Computed values

HSE06+D3 gives Cl₆Mo [P3̄1m, #162] (under 0.5 GPa pressure) a length of lattice vector a of 6.089 Å, a unit-cell edge length c of 5.586 Å, a ρ of 2.858 g/cm³, an average nearest-neighbour interatomic distance of 2.274 Å, a shortest Mo–neighbor distance in the first coordination shell of 2.274 Å and a largest Mo–ligand distance in the first coordination shell of 2.274 Å. DD-r²SCANH predicts that InS₃Si [P3̄1m, #162] (-0.5% biaxial strain parallel to (0001)) has a theoretical VBM–CBM gap of 2.79 eV. DFT (r2SCAN) gives Nb [Pm-3n] an electronic DOS in a window of about ±0.2 eV centered on the Fermi energy of 1.357 states/eV per atom. HISS predicts that CaZr2Ag2 [I4/mmm] (on the lattice of CaZr2Pt2) has a theoretical VBM–CBM gap of 0.00 eV. rVV10 predicts that AuC₂N₃ [Cmcm, #63] (+2.4% biaxial strain parallel to (001), zero out-of-plane strain) (remark: without LO-TO splitting) has a maximum zone-center phonon frequency (no LO-TO splitting) of 2344 cm-1. SCAN predicts that TiMnRhSn [F-43m] has a volume per atom of 14.5 Å³/atom. DFT (r2SCAN) predicts that SrZnF5 [C2/c] (remark: without LO-TO splitting) has a maximum zone-center phonon frequency (no LO-TO splitting) of 576 cm-1. HISS predicts that SrHfNiAs2 [I-4m2] has a theoretical Eg^dir of 0.920 eV.